DFT results

At the r2SCAN molecular dynamics level, the N primary knock-on atom (PKA) in Si3N4 (β-Si3N4 type, PKA site: off 3-fold axes, CN = 3 (Si), cell: 182 atoms, 0 K, PKA direction: [0.21 -0.78 0.57 1], angle to a PKA→neighbor bond vector = 27°, impact parameter b = 0.8 Å for Si at 1.5 Å along the recoil direction, E_PKA = 24.8 eV, one trajectory) shows a potential energy relative to the perfect crystal at 2.49 fs of 4.88 eV, a potential energy relative to the perfect crystal at 3.91 fs of 11.14 eV, a potential energy relative to the perfect crystal at 5.73 fs of 12.30 eV, a potential energy relative to the perfect crystal at 7.79 fs of 7.87 eV, a potential energy relative to the perfect crystal at 11.76 fs of 9.61 eV and a potential energy relative to the perfect crystal at 17.49 fs of 12.73 eV.
According to r2SCAN molecular dynamics, the Si primary knock-on atom (PKA) in Si (No. 227) (144-atom simulation box at 0 K, one trajectory at recoil energy 24.8 eV, 4 bonded Si neighbours, knock-on along [0.29 0 -1] at 44° to the direction towards one of them, Si atom 4.3 Å forward along the recoil axis and 1.4 Å off it) has a potential energy relative to the perfect crystal at 36.24 fs of 11.88 eV, a potential energy relative to the perfect crystal at 55.14 fs of 14.09 eV and a potential energy relative to the perfect crystal at 82.2 fs of 18.74 eV.